DFT results

Q: What does DFT-r2SCAN give for ZrZnInAl [Pmmm]?
A: The formation energy is -0.41 eV/atom.

Task: estimate the DFT-HSE06 result for barium carbonate [C2/m].
Answer: formation energy -2.35 eV/atom
When BaCO3 (witherite, Pnma) is measured, the formation enthalpy is -1216.3 kJ/mol (298 K).

Task: estimate the vdW-DF3-opt2 result for ZrAgIn [P6₃/mmc].
Answer: formation energy -0.21 eV/atom

Task: estimate the DFT (LDA) result for ZnInF₅ [C2/c] (remark: doubtful: it includes the strain energy of another functional's geometry).
Answer: formation energy -2.58 eV/atom

Q: What does SCAN+rVV10 give for YZnGa₂Al₄ [P4/mmm]?
A: The formation energy is -0.26 eV/atom.

Task: estimate the BLYP result for MgMoCu₂ [P4/mmm].
Answer: formation energy 0.07 eV/atom

Q: What does TPSS give for ordered Ge₀.₆₂₅Sn₀.₃₇₅ [R3m] (remark: doubtful: it includes the strain energy of another functional's geometry)?
A: The formation energy is 0.04 eV/atom.

Q: What does DFT-r2SCAN give for Hf₆CO₂ [P-31m]?
A: The formation energy is -1.47 eV/atom.

Task: estimate the DFT-r2SCAN result for BaCaNi [P21/m].
Answer: formation energy -0.01 eV/atom

Task: estimate the MS1 result for SrCaAl₄O₈ [Pm].
Answer: formation energy -3.16 eV/atom

Q: What does DFT-HSE06 give for TaNbW2BC [P1]?
A: The formation energy is -0.39 eV/atom.

Task: estimate the vdW-DF-cx result for ZrWVN₂ [Cc] (remark: doubtful: it includes the strain energy of another functional's geometry).
Answer: formation energy -1.21 eV/atom

Q: What does RPA@r2SCAN give for VB2 [R-3m]?
A: The formation energy is -0.31 eV/atom.
In the lab, VB2 (P6/mmm) shows a formation enthalpy of -48.7 kcal/mol (298 K).

Task: estimate the SG4 result for Ag₆In [C2/m].
Answer: formation energy -0.04 eV/atom

Task: estimate the MACE-MPA-0 (machine-learned potential) result for NaLiBe2P2 [P-3m1].
Answer: formation energy -0.51 eV/atom

Q: What does DFT-PBEsol give for BaSrPb₂O₆ [I-42m]?
A: The formation energy is -1.77 eV/atom.